DFT results

DFT (PBEsol) run on A15 niobium-germanium, Li_Ge, site fraction 1/8 finished: substitution energy E_sub = 3.01 eV
DFT (r2SCAN) run on Hf2MnIr [Fm-3m], Cu substituting for Ir, 1 in 8 (remark: doubtful: it includes the strain energy of another functional's geometry) finished: substitution energy E_sub = 2.40 eV
r²SCAN+rVV10 run on CuNiTiZn [F-43m], Cd_Cu, site fraction 1/8 finished: substitution energy E_sub = 0.95 eV
SevenNet-0 (machine-learned potential) run on Cs2Ba3Cu2Sb2S10 [P-1], Te substituting for S (site 1 of 5), 1 in 20 finished: substitution energy E_sub = 0.56 eV
r²SCAN+rVV10 run on cobalt phosphoselenide [Pca21], As_P, site fraction 1/8 finished: substitution energy E_sub = 0.36 eV
hybrid DFT (HSE06) run on Ba4Bi3KO [Fmmm], Eu_Ba, site fraction 1/16 finished: substitution energy E_sub = 0.14 eV
r²SCAN+rVV10+SOC run on IrMg6Zn [I4/mmm], Cu_Zn, site fraction 1/9 (remark: doubtful: it includes the strain energy of another functional's geometry) finished: substitution energy E_sub = 0.02 eV
hybrid DFT (HSE06) run on CdGeO6Te [P312], N_O, site fraction 1/18 (remark: doubtful: it includes the strain energy of another functional's geometry) finished: substitution energy E_sub = 4.55 eV
BEEF-vdW run on AlTaTiW [F-43m], Sc_Ti, site fraction 1/8 finished: substitution energy E_sub = 0.26 eV
rMS-RPBEl run on Ni2GaO4 [I41/amd], Fe substituting for Ga, 1 in 4 (remark: doubtful: it includes the strain energy of another functional's geometry) finished: substitution energy E_sub = 1.60 eV
r²SCAN+rVV10 run on scheelite-type lanthanum arsenate, Sn_As, site fraction 1/4 finished: substitution energy E_sub = 2.34 eV
DFT (r2SCAN) run on CdHg3Te4 [R3m], Li substituting for Hg (site 2 of 3), 1 in 12 finished: substitution energy E_sub = -0.97 eV